DFT results

ordered CrTeI0.5Br0.5 (Pmm2, No. 25)
functional: r2SCAN+rVV10
minimum chromium–bromine bond distance d_min: 2.55 Å
minimum chromium–iodine bond distance d_min: 2.71 Å
minimum chromium–tellurium bond distance d_min: 2.72 Å

Cu2SiTe3 (Cc)
functional: r2SCAN+rVV10
minimum silicon–tellurium bond distance d_min: 2.51 Å
minimum copper–tellurium bond distance d_min: 2.53 Å